NaScVBr6 in P-31c was studied in r2SCAN+U+rVV10, where its average electron effective mass equals 9.10 m_e. RbAgTiBr6 in P312, No. 149 was studied in r2SCAN+rVV10, where its average electron effective mass equals 5.00 m_e.